monoclinic NaO2Y (No. 15), neutral antisite Na on the Y sublattice (NaY) (site 2 of 2), simulation box of 32 atoms by HSE06 => calculated width of the largest electronic gap close to EF 5.009 eV, calculated occupied-unoccupied gap 0.427 eV, total magnetic moment per cell 2 Bohr magnetons, maximum atom-resolved spin moment 0.434 Bohr magnetons